formula; space group; theory; result
IrRu3La8; No. 8; r2SCAN meta-GGA; "⟨V_Bader⟩(La) 35.7 Å^3; ⟨V_Bader⟩(Ru) 34.7 Å^3; ⟨V_Bader⟩(Ir) 37.5 Å^3"
Sn2TlKF6; No. 15; r2SCAN meta-GGA; "⟨V_Bader⟩(K) 19.5 Å^3; ⟨V_Bader⟩(Tl) 31.2 Å^3; ⟨V_Bader⟩(Sn) 24.9 Å^3; ⟨V_Bader⟩(F) 16.8 Å^3"
CaSi (calcium monosilicide); No. 19; r2SCAN meta-GGA; "⟨V_Bader⟩(Ca) 15.1 Å^3; ⟨V_Bader⟩(Si) 32.2 Å^3"
Au2Pd8Te; No. 71; r2SCAN meta-GGA; "⟨V_Bader⟩(Pd) 16.3 Å^3; ⟨V_Bader⟩(Au) 18.0 Å^3; ⟨V_Bader⟩(Te) 18.1 Å^3"
PtNi2Li3O6; No. 12; r²SCAN+U; "⟨V_Bader⟩(Li) 3.0 Å^3; ⟨V_Bader⟩(Ni) 8.3 Å^3; ⟨V_Bader⟩(Pt) 11.7 Å^3; ⟨V_Bader⟩(O) 11.9 Å^3"
Sn4CoLa2; No. 38; r2SCAN meta-GGA; "⟨V_Bader⟩(La) 24.1 Å^3; ⟨V_Bader⟩(Co) 16.6 Å^3; ⟨V_Bader⟩(Sn) 30.3 Å^3"
KTlSnBr6; P-31c; r²SCAN+rVV10; "⟨V_Bader⟩(K) 22.4 Å^3; ⟨V_Bader⟩(Tl) 33.5 Å^3; ⟨V_Bader⟩(Sn) 14.7 Å^3; ⟨V_Bader⟩(Br) 40.9 Å^3"
CuCs2F6; No. 139; r2SCAN meta-GGA; "⟨V_Bader⟩(Cs) 34.6 Å^3; ⟨V_Bader⟩(Cu) 6.3 Å^3; ⟨V_Bader⟩(F) 15.5 Å^3"